Calculations on a free-standing ZrO₂ slab (parent phase: polar orthorhombic Pca21, orientation: (001), cation layers: 6) (polar axis c, with 2 × (O added as a peroxide) on each face per 27 Å² cell, faces named by its polarization as cut) with r²SCAN+rVV10 (remark: not checked against measurements; the film left that phase as it relaxed, and what it became depends on the search) yield a cation Bader charge averaged over cation layer 1 (layer 1 at the positive polar face) of 2.62 e, a cation Bader charge averaged over cation layer 2 (layer 1 at the positive polar face) of 2.68 e, a cation Bader charge averaged over cation layer 3 (layer 1 at the positive polar face) of 2.68 e, a cation Bader charge averaged over cation layer 4 (layer 1 at the positive polar face) of 2.68 e, a cation Bader charge averaged over cation layer 5 (layer 1 at the positive polar face) of 2.68 e and a cation Bader charge averaged over cation layer 6 (layer 1 at the positive polar face) of 2.62 e.
Calculations on the gas-phase dissociative electron attachment e⁻ + InCl2(OMe) → InCl(OMe) + Cl⁻ with PBE0-D3(BJ)//ωB97X-D3(BJ) (remark: not checked against measurements) yield a reaction threshold energy from thermochemistry at 0 K of 0.09 eV.
With PBEsol with a finer k-mesh on r²SCAN+rVV10 geometries, we obtain for a thin-film AlN(0001) capacitor (wurtzite phase, NiO₂-terminated LaNiO₃(001) electrodes, short-circuited) (8 cation planes thick, cubic perovskite LaNiO3 strained to fit the film, single domain) (remark: the same calculation in HSE06 missed its lab check; an electrode reconstructed; an interface reacted; sensitive to spin) a Schottky barrier for electrons ΦBn (P away from the contact) of 2.82 eV, an electron barrier height for polarization directed toward the interface of 2.97 eV, a hole barrier Φh at the interface with negative bound polarization charge of 1.41 eV and an EF − EV at the interface that the polarisation points towards of 1.26 eV.
With rev-vdW-DF2//r²SCAN+rVV10, we obtain for the reaction O-H* + SiMe2(NMe2)2 → O-SiMe2(NMe2)* + HNMe2 (SiMe2(NMe2)2 = bis(dimethylamino)dimethylsilane) on a-TiO₂ slab with 4.1 surface OH per nm² (A = 1.46 nm² per cell) (remark: not checked against measurements; one patch of a glass that a learned potential made) an energy change of reaction from isolated reactants to adsorbed products of -1.82 eV, a reaction energy from the separated reactants to the separated products of -1.26 eV and a desorption energy of the gaseous by-product of 0.56 eV.
With transition-state theory on HSE06-D3(BJ)//r²SCAN+rVV10, we obtain for the reaction Ru(chd)(CO)2* + H2 → Ru(chd)(CO)2(H2) (which leaves the surface) on amorphous SiO2 with 4.1 OH per nm², carrying the product of Ru(chd)(CO)3 → Ru(chd)(CO)2* + CO (1.45 nm² cell, gas at 10 Pa) (remark: not checked against measurements; a higher saddle may lie on the way; one patch of a glass that a learned potential made; the precursor's own reaction is doubtful; the slab has a lower form) an Arrhenius parameter Ea for the rate constant from the adsorbed state at 250 °C of 0.21 eV, a log k (base 10, k in s⁻¹) for the surface reaction from the adsorbed state at 250 °C of 9.6, a log10 kr (reverse reaction, kr in s⁻¹) at 250 °C of 9.1 and a log10 γ (γ = reaction probability per collision) at 250 °C of -3.0.
With r²SCAN-D4//ωB97X-D3(BJ), we obtain for the gas-phase reaction Hf(MeCp)2(CH3)2 + Si(NH2)4 → Hf(MeCp)2(CH3)(NH2) + Si(CH3)(NH2)3 (second reactant: a molecular model of an amino group; surface modeled: silicon nitride) (remark: not checked against measurements; another of the model's groups binds in the highest saddle, which may lie too low; part of the path wasn't followed, so the barrier may be higher) an enthalpic barrier at 298 K from infinitely separated reactants along the singlet reaction path of 94.9 kJ mol⁻¹.
Calculations on the loss of one F atom from adsorbed SiH₂F to the Co/Si-terminated CoSi(100) surface, leaving SiH₂* and F* with optB88-vdW//rev-vdW-DF2 (remark: the same calculation in rev-vdW-DF2 missed its lab check) yield an energy barrier for the surface reaction from the adsorbed initial state of 0.51 eV.
Calculations on a c-HfO₂ (100) slab in vacuum (Fm-3m, 2 cation layers) (bare slab, symmetry preserved) with HSE06 on r²SCAN+rVV10 geometries (remark: not checked against measurements; keeps its phase only while its symmetry is held; the k-mesh can miss a band edge) yield an electron affinity E_vac − EC (bulk EC, avg. of both faces) of 4.10 eV.
With ωB97X-D3(BJ), we obtain for gaseous AlMe(NHtBu) (name: (tert-butylamido)(methyl)aluminium) a Hirshfeld atomic charge of Al of 0.35 e, a net Hirshfeld charge on the Me ligand of -0.18 e, a Hirshfeld charge on the tert-butylamido ligand of -0.17 e, a Hirshfeld atomic spin population of aluminum of 0.78, a Hirshfeld spin on the Me ligand of 0.12 and a Hirshfeld spin population on the tert-butylamido ligand of 0.10.
With ωB97M-V//ωB97X-D3(BJ), we obtain for the gas-phase dissociation IF⁺ → I + F⁺ (remark: not checked against measurements) a dissociation energy at 0 K of 9.69 eV.
With rev-vdW-DF2, we obtain for the reaction SiCH3* + H* → CH4* + Si* on Si-terminated C49-TiSi2(021) (axes a < c < b) a C–Si distance in the transition state, breaking bond of 2.19 angstrom, a forming C-H bond distance at the TS of 1.38 angstrom, a ν‡ (magnitude of the imaginary frequency, fixed slab) of 1294 cm-1, a Bader charge on the adsorbate in the transition state (net) of -0.10 e and a ZPE difference between transition state and initial state of -0.08 eV.
With r²SCAN-D4/SMD//B3LYP-D4, we obtain for the aqueous cleavage of the Hf-N bond of Hf(OH)3-NHHf(OH)3 (a cluster model of the oxidised surface of a nitride of Hf) by F⁻ (3 further explicit waters, etchant at 1 mol/L, a path on which the metal first binds the new group) (remark: this method missed its lab check; the metal has fewer neighbors than in many solids, so may react far more easily than its film; the metal may hold too few waters; ωB97M-V's barriers on metals are below measured ones; forms with a further bridge, which can be much lower, were left out) a Δ‡G at 25 °C (greatest increase from the reactants or any preceding local minimum) of 78.3 kJ mol⁻¹ and a log10 of the reaction rate per bond in 1/s from the Eyring equation at 25 °C with 1 M etchant of -0.9.
With r²SCAN with semicore states, we obtain for an O atom (bonded to 4 Zn at 1.90 to 2.06 Å) in amorphous gallium-zinc oxide (1:5 Ga:Zn) (defect-free quenched configuration #1) (remark: such values missed their lab check; a learned potential made the glass; the sign means little, as η is near 1) a ¹⁷O NMR quadrupolar coupling parameter C_Q of 0.50 MHz.
Calculations on an In atom (bonded to 5 O; 3.41 Å from the defect) at interstitial H (charge -1; as a hydroxyl; nearest metals Ga at 2.5 Å, In at 2.6 Å, Zn at 2.8 Å, Zn at 2.9 Å and In at 3.1 Å) in amorphous InGaZnO4 with HSE06 on r²SCAN geometries (remark: such values missed their lab check, which had only other elements; a learned potential made the glass; it may ionize in a larger cell; metals trap two of the electrons, and in HSE06 such forms are almost never as stable as charge +1; the sign means little, as η is near 1) yield a C_Q(¹¹⁵In) of -175 MHz.
With vdW-DF2, we obtain for BuPO3H2 adsorbed on TiN(111), with a full layer of O in the places of the next N (molecular adsorption, coverage 0.68 nm⁻²) (remark: not checked against measurements; an idealized termination; at best metastable, as a reacted form is lower in r2SCAN+rVV10; a bond of the surface opens) an energy of adsorption, negative when adsorption is favorable of -2.36 eV.
With HSE06 on r²SCAN geometries, we obtain for an O atom (bonded to 4 Zn; 3.61 Å from the defect) at interstitial H (charge -1; as a hydroxyl; nearest metals Zn at 2.2 Å, Zn at 2.3 Å, Zn at 2.4 Å, Zn at 2.6 Å and In at 2.8 Å) in amorphous In-Zn oxide (In:Zn = 1:3) (remark: such values missed their lab check; a learned potential made the glass; it may ionize in a larger cell; metals trap two of the electrons, and in HSE06 such forms are almost never as stable as charge +1) a ¹⁷O NMR quadrupolar coupling parameter C_Q of 2.07 MHz.
With RPBE//rev-vdW-DF2, we obtain for V3P (P42/n) (remark: not checked against measurements) a formation free energy at 200 °C with harmonic phonons, referenced to solid V and black phosphorus of -0.629 eV per atom, a formation free energy at 300 °C with harmonic phonons, referenced to solid V and black phosphorus of -0.621 eV per atom and a formation free energy at 400 °C with harmonic phonons, referenced to solid V and black phosphorus of -0.613 eV per atom.
Calculations on the reaction MoO2(acac)2 → MoO2(acac)* + acac* (MoO2(acac)2 = bis(acetylacetonato)dioxomolybdenum) on W native oxide, modeled as a-WO₃ with 4.1 OH/nm² (10 Pa gas pressure, 1.46 nm² cell) with transition-state theory on optB88-vdW//r²SCAN+rVV10 (remark: r2SCAN+rVV10 missed its lab check on sticking probabilities; from a constrained structure, not a true saddle; one patch of a glass that a learned potential made; with estimated vibrations) yield a log10 of the net turnover frequency in s⁻¹ at 150 °C, neglecting competing reactions of -9.5, a log10 of the net turnover frequency in s⁻¹ at 250 °C, neglecting competing reactions of -6.0, a log10 of the net turnover frequency in s⁻¹ at 350 °C, neglecting competing reactions of -5.6 and a log10 of the net turnover frequency in s⁻¹ at 450 °C, neglecting competing reactions of -5.5.
Calculations on a Ga vacancy defect in 3C-gallium monophosphide (charge -1, spin 1, about C3v symmetry, nucleus: P with 3 Ga at 2.34 to 2.36 Å, with the most spin, mean of 3 alike) with DFT-HSE06 (remark: the isotropic part lacks core polarization) yield an A_iso(³¹P) of 247 MHz and a ³¹P anisotropic hyperfine coupling constant b (A∥ = a + 2b) of 76.4 MHz.
With r²SCAN on HSE06 geometries, we obtain for an oxygen divacancy in MgO (magnesium monoxide) (Fm3̄m) (charge +1, spin 1/2, about D2h symmetry, nucleus: O with 6 Mg at 2.09 to 2.13 Å, 2.09 Å from the atom with the most spin, mean of 8 alike) (remark: in a test radical the isotropic part was over 25% off the all-electron value) a ¹⁷O A_iso of -10.7 MHz and an anisotropic ¹⁷O hyperfine coupling constant b (A∥ = a + 2b) of -2.41 MHz.
With r²SCAN+rVV10, we obtain for Re on Mo's site beside an adatom of H in free-standing monolayer 2H-MoTe2 (remark: the same atoms are lower as another defect; such values missed their lab check) an E(+2/+1) - E_VBM of -0.04 eV, an E_CBM - E(+2/+1) of 1.22 eV, a (+2/+1) charge transition level relative to the vacuum level of -5.12 eV, an E(+1/0) - E_VBM of 0.58 eV, an E_CBM - E(+1/0) of 0.59 eV and a (+1/0) charge transition level relative to the vacuum level of -4.49 eV.
Calculations on a Si dangling bond (backed by two Ge and one Si) near the interface of HfO2/SiO2 on Si0.75Ge0.25(001) strained to Si (0.6 Å into the Si0.75Ge0.25 from interface 4, the lower (001) face of Si0.75Ge0.25 against SiO2, total charge -1, reaction: Si-H → H in one of that atom's back bonds) with DFT-r2SCAN (remark: one path at one site in one model; the bonds that change differ from those named; only H's modes are counted; the same calculation in HSE06 missed its lab check) yield a ZPE correction to the forward barrier (H) of -0.055 eV, a ZPE(TS) − ZPE(initial state), D isotope of -0.039 eV, a ZPVE correction to the reverse reaction barrier with H of -0.053 eV, a ΔE_ZPE,rev (D) of -0.038 eV, a ZPE(final state) − ZPE(initial state), H isotope of -0.002 eV and a zero-point energy contribution to ΔE of reaction, with deuterium of -0.001 eV.
Calculations on single Fe atom on freestanding graphene with a H-terminated four-atom hole (one C and its three neighbours), one H on each of 6 rim atoms with rev-vdW-DF2 on r²SCAN+rVV10 geometries (remark: the same calculation in r2SCAN+rVV10 missed its lab check) yield a binding energy at the global-minimum site with respect to the free atom, positive if bound of 2.01 eV, an ETS − E_free atom for penetration through the sheet of -1.26 eV, an energy of the lowest-energy site referenced to the adatom on the pristine sheet of -1.46 eV and an ETS for penetration vs. adatom on the pristine sheet of -0.71 eV.
With PBEsol on rescaled r²SCAN geometries (VASP), we obtain for substitutional Si on the Ga sublattice at an anti-phase boundary on (110) in GaSb (gallium(III) antimonide) (F4̄3m) (charge state +1, relative to its bulk site) (remark: not checked against measurements) an E_seg (1.0 Å from the fault midplane, coordinated by 1 Ga + 3 Sb) of -0.173 eV and a segregation energy at a site with 4 antimony neighbours, 3.3 Å from the fault centre of 0.017 eV.
With DFT-r2SCAN, we obtain for a Zn atom (bonded to 4 O; 2.67 Å from the defect) at interstitial H (charge -1; as a hydroxyl; nearest metals Zn at 2.7 Å, In at 2.8 Å, In at 2.8 Å, In at 2.8 Å and Zn at 2.9 Å) in amorphous In-Ga-Zn-O (In:Ga:Zn = 5:1:3) (remark: such values missed their lab check; a learned potential made the glass; it may ionize in a larger cell; metals trap two of the electrons, and in HSE06 such forms are almost never as stable as charge +1; includes a lasting rearrangement of the glass; the sign means little, as η is near 1) a QCC C_Q for Zn-67 of 16.3 MHz and an asymmetry parameter of the nuclear quadrupole interaction of 0.93.
With B3LYP-D4/C-PCM, we obtain for the second intermediate in the aqueous cleavage of the Si-O bond of Si(OSiH3)F2-OSiH3 (a cluster model of SiO2) by HF2⁻ with NH4⁺ (3 further explicit waters, etchant at 1 mol/L, its parts already together, associative path; at this point: adduct) a Si(central)–O(leaving) bond length of 1.905 angstrom.
Calculations on CH₃NHC_ads on rhodium (111) with rev-vdW-DF2 (remark: this method missed its lab check) yield a ΔE_form with CH₄, NH₃ and H₂ gases as the energy reference of 1.27 eV.
With PBEsol on r²SCAN geometries, we obtain for amorphous Ta₄N with one Ta atom replaced by W (mean of the per-site values) (remark: not checked against measurements; a learned potential made the glass; sites were chosen for an easy hop of the host's atom) a vacancy exchange barrier with a neighboring Ta vacancy of 1.18 eV.
With r²SCAN-D4//ωB97X-D3(BJ), we obtain for gaseous RuH2(CO) (name: carbonyldihydridoruthenium) (remark: not checked against measurements; a ground state's spin is unsure) an AIE (cation rearranges) of 8.33 eV.
With DFT-r2SCAN, we obtain for the recoil ejection of SiH from the surface of Si(100)-(2×1), with one H on each dimer atom (kick along the outward normal to the group SiH as a whole, which has 3 Si-Si bonds to the surface and whose Si lies 1.39 Å below the highest atom, 1.18 nm² cell at 0 K) (remark: this method missed its lab check on differences between elements' cohesive energies) an E_removal (neutral SiH to infinite separation, unrelaxed) of 7.10 eV.
With rev-vdW-DF2, we obtain for SiHI3 adsorbed on Si-terminated ZrSi2(021) (axes c < a < b) (remark: this method missed its lab check on binding energies; some starts fell apart, so it may be short-lived) a Gibbs adsorption energy within the harmonic approximation at 200 °C and 10 Pa of 0.50 eV, a Gibbs adsorption energy within the harmonic approximation at 300 °C and 10 Pa of 0.77 eV and a Gibbs adsorption energy within the harmonic approximation at 400 °C and 10 Pa of 1.03 eV.
With rev-vdW-DF2, we obtain for HCOOH adsorbed on Ru(0001) a ZPE change on adsorption of 0.01 eV, a net adsorbate charge (Bader partitioning of the electron density) of -0.06 e, a ΔΦ upon adsorption (1 adsorbate per 1.02 nm²) of -0.65 eV and a highest harmonic vibrational frequency of the adsorbate of 3009 cm-1.